| Formula | Case | Functional | Remark | Bond length from Co to Br [Å] | Shortest bond length from Co to water [Å] | Longest bond length from Co to water [Å] |
|---|---|---|---|---|---|---|
| [CoBr(H2O)5]²⁺ complex in water | singlet with an octahedral ligand arrangement | B3LYP-D4/C-PCM with no outer waters | a species may have a lower form | 2.375 | 1.920 | 1.975 |